formula & symmetry & case & theory & remark & result \\
\hline
tetragonal Rb₂Sn₂H₅Br & P4/mmm & under 2 GPa & optB86b-vdW & doubtful & N(E) within ~0.2 eV of EF 0.059 states/eV per atom \\
Ta3NbAl4 & I4/mmm & - & DFT-PBEsol & - & N(E) within ~0.2 eV of EF 0.390 states/eV per atom \\
RuNiGe2 & P21 & -1.5% biaxial strain in the (010) plane & DFT-PBE & doubtful & N(E) within ~0.2 eV of EF 0.192 states/eV per atom \\
rhombohedral PdAg₄Cd₂Zn & R3̄m & - & DFT-PBE & - & N(E) within ~0.2 eV of EF 0.285 states/eV per atom \\
hexagonal CoSe & P6₃/mmc & +1.5% uniaxial deformation along [0001] & DFT-r2SCAN & - & N(E) within ~0.2 eV of EF 0.793 states/eV per atom \\
Ni3Al4 & C2/m & - & DFT-r2SCAN & - & N(E) within ~0.2 eV of EF 0.483 states/eV per atom \\
orthorhombic RuMo & Cmmm & - & rev-vdW-DF2 & - & N(E) within ~0.2 eV of EF 1.038 states/eV per atom \\
monoclinic PtCoNi₂Si₄ & Pm & - & DFT-PBE & - & N(E) within ~0.2 eV of EF 0.275 states/eV per atom \\
trigonal RuNbN & P3m1 & - & DFT-PBE & - & N(E) within ~0.2 eV of EF 0.709 states/eV per atom; average band velocity magnitude at EF 4.086 10⁵ m/s \\
orthorhombic IrCu₂Al₃ & Fmm2 & under 6 GPa & revPBE & - & N(E) within ~0.2 eV of EF 0.330 states/eV per atom \\
cubic SiGa & F4̄3m & - & DFT (LDA) & - & N(E) within ~0.2 eV of EF 0.562 states/eV per atom; average band velocity magnitude at EF 7.825 10⁵ m/s; total energy with respect to the I4̄m2 structure 94.87 meV per atom \\
hexagonal TiMoTe₄ & P6̄m2 & shear strain of +1.5% between the [112̄0] and [0001] directions & r2SCAN+SOC & - & N(E) within ~0.2 eV of EF 0.239 states/eV per atom \\
orthorhombic FePdNi & Imm2 & -3% strain along [010], no Poisson relaxation & DFT (LDA) & - & N(E) within ~0.2 eV of EF 0.720 states/eV per atom; average band velocity magnitude at EF 3.692 10⁵ m/s; electron spin polarization in an energy window around EF -51.45 %; maximum local spin moment 2.819 Bohr magnetons \\
orthorhombic HfTa₃ & Cmmm & -3% uniaxial deformation along [001] & DFT-PBEsol & - & N(E) within ~0.2 eV of EF 1.485 states/eV per atom; energy relative to the unstrained structure 7.806 meV per atom; uniaxial stress σ (positive in tension) -4.588 GPa \\
Fe6GaBi & P-6m2 & no spin & DFT-PBEsol & - & N(E) within ~0.2 eV of EF 2.561 states/eV per atom; energy relative to the ferromagnetically initialized state 327.3 meV per Fe atom \\
monoclinic Co₃NiCu₂ & Cm & +2% strain along [010], no Poisson relaxation & RPBE & - & N(E) within ~0.2 eV of EF 0.985 states/eV per atom; electron spin polarization in an energy window around EF -66.48 %; maximum local spin moment 1.706 Bohr magnetons \\